First-principles data

face-centered cubic Rh (111)/palmierite-type Ba3P2O8 (0001) interface / r2SCAN+rVV10 with HSE06 band edges (remark: this method failed a lab check: a barrier's change between two metals on one substrate) / barrier height Φ_Bn 3.93 eV / barrier height Φ_Bp 3.13 eV